HISS run on C_O + H near the interface of amorphous SiO2 on amorphous InGaZnO4, 6.7 Å into the amorphous InGaZnO4 from interface 2 (remark: one site in one model; shallow levels aren't counted; the passivant doesn't stay bonded at the defect; a nearby site is lower; a lower state of another sort isn't counted; includes a wider rearrangement of the stack; its depth differs with its charge) finished: energetically favored charge state with the Fermi level at the top of the valence band of amorphous InGaZnO4 = 7 e, q at EF = E_CBM of amorphous InGaZnO4 = 3 e
TASK run on single oxygen vacancy flanked by 2 N that substitute for 2 O, near the interface of amorphous Al2O3 on amorphous InGaZnO4, 5.1 Å into the amorphous Al2O3 from interface 1 (remark: one site in one model; shallow levels aren't counted; the defect moves or rebonds away from this site; includes a wider rearrangement of the stack; a more oxidized form may be more stable) finished: energetically favored charge state with the Fermi level at the top of the valence band of amorphous InGaZnO4 = 6 e